compound, space group, system, functional, "peak directionally averaged thermoelectric power factor for holes, predicted by a model fit to full matrix elements [μW/(cm K²)]"
B1 Cu1 S1 Se1, Cc, carriers: holes, "a model fitted to full electron-phonon transport (PBEsol, on bands fitted to HSE06's, with spin-orbit coupling)", 34
zinc-blende ZnSe, F-43m, -, "a model fitted to full electron-phonon transport (PBEsol, on bands fitted to HSE06's, with spin-orbit coupling)", 9.8
H1 Se1 Y1, P-6m2, carriers: holes, "a model fitted to full electron-phonon transport (PBEsol, on bands fitted to HSE06's)", 8.8
Ga1 P1, -, carriers: holes, "a model fitted to full electron-phonon transport (PBEsol, on bands fitted to HSE06's, with spin-orbit coupling)", 28
Al1 Be2 Li1 Te4, I-4, carriers: holes, "a model fitted to full electron-phonon transport (PBEsol, on bands fitted to HSE06's, with spin-orbit coupling)", 15